When HfSnO4 (hafnium tin oxide) [I-4m2] is calculated with DFT (r2SCAN), the largest Pockels coefficient is 2.35 pm/V, the largest n3r is 17.6 pm/V and the largest n3r over the permittivity along the field is 1.72 pm/V.

We ran DFT (r2SCAN) on As1 O8 Sc2 V1 [I-4m2] and found that its largest Pockels coefficient is 2.47 pm/V, its largest n3r is 19.7 pm/V and its largest n3r over the permittivity along the field is 0.97 pm/V.

We ran DFT (r2SCAN) on Cd1 Ge2 P4 Zn1 [I-4] and found that its largest Pockels coefficient is 3.94 pm/V, its largest n3r is 140 pm/V and its largest n3r over the permittivity along the field is 10.9 pm/V.

We ran DFT (r2SCAN) on As1 Bi3 O7 [R3m] and found that its largest Pockels coefficient is 11.2 pm/V, its largest n3r is 133 pm/V and its largest n3r over the permittivity along the field is 4.98 pm/V.

We ran DFT (r2SCAN) on zinc(II) oxide (ZnO) [P3m1] and found that its largest Pockels coefficient is 4.25 pm/V, its largest n3r is 40.2 pm/V and its largest n3r over the permittivity along the field is 4.27 pm/V.

When Y3InO6 [Cmc21] is calculated with DFT (r2SCAN), the largest Pockels coefficient is 5.05 pm/V, the largest n3r is 41.7 pm/V and the largest n3r over the permittivity along the field is 2.33 pm/V.

When AGGS (AgGaGeS4) [I-4] is calculated with DFT (r2SCAN), the largest Pockels coefficient is 4.59 pm/V, the largest n3r is 63.2 pm/V and the largest n3r over the permittivity along the field is 7.45 pm/V.

When Ca1 Ga3 La1 O1 S6 [P21] is calculated with DFT (r2SCAN), the largest Pockels coefficient is 1.68 pm/V, the largest n3r is 19.1 pm/V and the largest n3r over the permittivity along the field is 1.76 pm/V.